Compound	Symmetry	Method	Result
bismuth indate (BiInO3)	Pnma	r2SCAN	n(Bi 6s) per atom summed over filled states 1.7; barycentre of the filled part of the Bi 6s band referenced to the valence band edge Ev -8.15 eV; n(Bi 6p) per atom summed over filled states 1.3; barycentre of the filled part of the Bi 6p band referenced to the valence band edge Ev -3.59 eV; n(In 5s) per atom summed over filled states 0.6; barycentre of the filled part of the In 5s band referenced to the valence band edge Ev -5.45 eV
C10H21NO7Zn	P-1	r²SCAN+rVV10	formation enthalpy -0.52 eV per atom
CrMn2O5	P2/c	HSE06	calculated band-gap energy 1.74 eV
LaTlTeSe	R3m	r²SCAN+rVV10	energy above hull (E_hull) 32 meV atom⁻¹; atomization energy per atom 4.43 eV per atom; density ρ 6.63 g/cm³; DFT+SOC formation energy -1.443 eV per atom
AgNI	P2_1/c	r²SCAN+rVV10	minimum N–N interatomic distance 1.09 Å; shortest Ag–I distance 2.79 Å
PdRh4La2Ge3	P-4m2	r2SCAN	shortest Rh–Ge distance 2.44 Å; shortest Rh–Pd distance 2.63 Å; shortest La–Rh distance 3.12 Å
Zn3Pt2Sc4	P-3m1	r2SCAN	N(EF) including spin-orbit coupling 0.56 per eV per atom; cohesion energy calculated with SO coupling 4.21 eV per atom
Al2ZrSc5	Pbam	r2SCAN	shortest Sc–Al distance 3.08 Å; shortest Sc–Zr distance 3.08 Å; minimum Sc–Sc interatomic distance 3.11 Å
Mn8MoHf3	P1	r2SCAN	elastic tensor component C44 89.1 GPa; elastic tensor component C55 85.7 GPa; elastic tensor component C66 96.6 GPa; elastic tensor component C14 -6.0 GPa; elastic tensor component C15 0.2 GPa; elastic tensor component C16 3.0 GPa
PbFeZrP3O12	R3c	r²SCAN+U	formation enthalpy -2.59 eV per atom
GaNiBa	P2_1/c	r2SCAN	calculated band-gap energy 0.00 eV
La2Al3Sn3	Pmmm	r2SCAN	energy width ΔE of the hyperbolic window 0.00 eV; ⟨ε2^inter⟩ (800–2500 nm) 49
NbZr4C4	I4/m	r2SCAN	plasma energy ħω_p 3.67 eV; root-mean-square Fermi velocity 3.85 ×10⁵ m/s; resistivity–mean free path product (ρλ) 15.6 ×10⁻¹⁶ Ω m²; plasma frequency along the direction where it is lowest 3.45 eV; maximum plasma frequency 3.77 eV; ρ0λ along the best axis 14.9 ×10⁻¹⁶ Ω m²
NpRb2O2F4	C2/m	r2SCAN	size of the spin moment per neptunium atom with spin-orbit interaction included 0.74 μ_B; net μ_spin (SOC) 0.94 μB per formula unit
YbZr4S8	R-3m	r2SCAN	interband part of Im ε(ω) at a photon energy of 3 eV 6.6; interband part of Im ε(ω) at a photon energy of 5 eV 5.3
Al4CoGd2Ge2	I4/mmm	r2SCAN	n(Gd 5d) per atom summed over filled states 2.4; EF-referenced center of mass of the occupied Gd 5d partial DOS -2.59 eV; n(Gd 4f) per atom summed over filled states 7.0; EF-referenced center of mass of the occupied Gd 4f partial DOS -5.31 eV; n(Co 3d) per atom summed over filled states 8.1; EF-referenced center of mass of the occupied Co 3d partial DOS -1.95 eV
Eu2SeBr2	P-3m1	HSE06	calculated band-gap energy 1.89 eV
CrBa2O5	I4mm	r2SCAN	me* in the ab plane 3.7 m_e; electron effective mass along c 2.1 m_e
AlZn3Ca3	Cmcm	r2SCAN	PDOS(EF) of calcium 3d orbitals per eV per atom of Ca 0.56; PDOS(EF) of zinc 3d orbitals per eV per atom of Zn 0.008; PDOS(EF) of aluminum 3p orbitals per eV per atom of Al 0.47
Ru4MnZr5	P4/mmm	r2SCAN	Bader partial charge averaged over Zr sites 1.43 e; Bader partial charge averaged over Mn sites -0.82 e; Bader partial charge averaged over Ru sites -1.58 e
Ir2RhMg	Imm2	r2SCAN	absorption cross section per unit volume of a small sphere in water from 400 to 700 nm 9.7 μm²/μm³; absorption cross section per unit volume of a small sphere in water from 700 to 1350 nm 3.1 μm²/μm³
V5CuK4O15Cl	P4	r2SCAN	elastic tensor component C11 123 GPa; elastic tensor component C12 58.7 GPa; elastic tensor component C13 20.1 GPa; elastic tensor component C33 33.7 GPa; elastic tensor component C44 13.9 GPa; elastic tensor component C66 37.1 GPa
C6H16F2N2O6SU	P-1	r²SCAN+rVV10 shifted to the HSE06 gap	direct absorption edge (α = 1 μm⁻¹) 4.59 eV; calculated absorption onset energy minus bandgap 0.09 eV; direct absorption edge (α = 10 μm⁻¹) 4.79 eV; α at 589 nm (direct transitions only) 0.00 per μm; maximum theoretical PV efficiency for a 0.5-micrometer-thick absorber (direct absorption only) 0.0 %
zinc hexafluoroarsenate (Zn(AsF6)2)	P-1	r²SCAN+rVV10	hole effective mass along a direction 15° from [11−1] 5.3 m_e; hole effective mass along a direction 11° from [011] 9.5 m_e; effective mass of holes at 20° to the bc-plane normal 17 m_e